{"compound": "CaYAuGa", "space_group": "P4mm", "method": "DFT (r2SCAN)", "remark": "metallic, and in good metals electrons carry most of the heat", "ratio of bulk modulus to shear modulus": 1.86, "longitudinal sound velocity vL [km s⁻¹]": 3.83, "transverse sound velocity [km s⁻¹]": 2.14, "mean acoustic wave velocity [km s⁻¹]": 2.38, "Debye temperature TD [K]": 248, "minimum lattice thermal conductivity [W/m·K]": 0.55}
{"compound": "Nb6CP2", "space_group": "C2/m", "method": "DFT (r2SCAN)", "remark": "metallic, and in good metals electrons carry most of the heat", "ratio of bulk modulus to shear modulus": 1.96, "longitudinal sound velocity vL [km s⁻¹]": 6.89, "transverse sound velocity [km s⁻¹]": 3.80, "mean acoustic wave velocity [km s⁻¹]": 4.23, "Debye temperature TD [K]": 509, "minimum lattice thermal conductivity [W/m·K]": 1.3}
{"compound": "RbBaPO4", "space_group": "Pnma", "method": "DFT (r2SCAN)", "ratio of bulk modulus to shear modulus": 1.98, "longitudinal sound velocity vL [km s⁻¹]": 4.62, "transverse sound velocity [km s⁻¹]": 2.53, "mean acoustic wave velocity [km s⁻¹]": 2.82, "Debye temperature TD [K]": 333, "minimum lattice thermal conductivity [W/m·K]": 0.84}
{"compound": "VRh4Pt", "space_group": "Cmmm", "method": "DFT (r2SCAN)", "remark": "metallic, and in good metals electrons carry most of the heat", "ratio of bulk modulus to shear modulus": 1.81, "longitudinal sound velocity vL [km s⁻¹]": 6.03, "transverse sound velocity [km s⁻¹]": 3.40, "mean acoustic wave velocity [km s⁻¹]": 3.78, "Debye temperature TD [K]": 469, "minimum lattice thermal conductivity [W/m·K]": 1.2}